{"compound": "clean Si(100)-p(2×2) surface with asymmetric dimers", "system": "surface Si atom (bonded to 3 Si, and to C of the adsorbate; 0.3 Å below the adsorbate-free surface's top heavy atom; one of 2 alike) beside intact adsorbed aniline, surface concentration Γ = 0.85 nm⁻²", "method": "HSE06 ΔSCF on r2SCAN+rVV10 geometries", "core-level Si 2p3/2 binding energy (from the vacuum level of the adsorbate-free surface, calibrated to one measured line) [eV]": 104.49, "core-level Si 2p3/2 binding-energy shift (relative to the substrate's own line) [eV]": 0.19}
{"compound": "dehydrated amorphous SiO₂ surface exposing strained silicon atoms and bearing 1.4 free OH groups per square nanometer", "system": "surface Si atom (bonded to 3 O, and to F of the adsorbate; 1.5 Å below the adsorbate-free surface's top heavy atom) beside reacted HfF4 (split into F2Hf (on O) and 2 × F (on Si)), surface concentration Γ = 0.69 nm⁻²", "method": "PBEsol ΔSCF on r2SCAN+rVV10 geometries", "remark": "its lab check passed, but had no case like this; one small patch, and a learned potential made the glass; the surface is metastable, as it has a lower form; other products may be lower", "core-level Si 2p3/2 binding energy (from the vacuum level of the adsorbate-free surface, calibrated to one measured line) [eV]": 109.17, "core-level Si 2p3/2 binding-energy shift (relative to the substrate's own line) [eV]": 0.60}
{"compound": "clean CoSi₂(111) with the surface stacking sequence Si/Co/Si", "system": "surface Si atom (bonded to 3 Co and 2 Si, and to Cl and Hf of the adsorbate; 0.1 Å below the adsorbate-free surface's top heavy atom; one of 2 alike) beside reacted HfCl4 (split into Cl3Hf (on Co and Si) and Cl (on Co and Si)), surface concentration Γ = 0.91 nm⁻²", "method": "PBEsol ΔSCF on r2SCAN+rVV10 geometries", "remark": "its lab check passed, but had no case like this; other products may be lower", "core-level Si 2p3/2 binding energy (from the Fermi level, calibrated to one measured line) [eV]": 99.65, "core-level Si 2p3/2 binding-energy shift (relative to the substrate's own line) [eV]": 0.07}
{"compound": "amorphous Si₃N₄ (NH₂: 4.3 nm⁻², NH: 4.3 nm⁻²)", "system": "surface Si atom (bonded to 3 N, and to O of the adsorbate; 2.3 Å below the adsorbate-free surface's top heavy atom) beside reacted benzaldehyde (inserted into a surface Si-N bond), surface concentration Γ = 0.86 nm⁻²", "method": "PBEsol ΔSCF on r2SCAN+rVV10 geometries", "remark": "its lab check passed, but had no case like this; one small patch, and a learned potential made the glass; the surface is metastable, as it has a lower form; other products may be lower", "core-level Si 2p3/2 binding energy (from the vacuum level of the adsorbate-free surface, calibrated to one measured line) [eV]": 105.30, "core-level Si 2p3/2 binding-energy shift (relative to the substrate's own line) [eV]": 0.19}
{"compound": "clean NiSi(010) (Pnma setting, b the shortest axis)", "system": "surface Si atom (bonded to 4 Ni and Si, and to C of the adsorbate; 0.1 Å above the adsorbate-free surface's top heavy atom) beside intact adsorbed hexafluoroacetylacetone (enol), surface concentration Γ = 0.89 nm⁻²", "method": "PBEsol ΔSCF on r2SCAN+rVV10 geometries", "remark": "its lab check passed, but had no case like this; the thin slab distorts; the surface is metastable, as it has a lower form", "core-level Si 2p3/2 binding energy (from the Fermi level, calibrated to one measured line) [eV]": 99.72, "core-level Si 2p3/2 binding-energy shift (relative to the substrate's own line) [eV]": -0.05}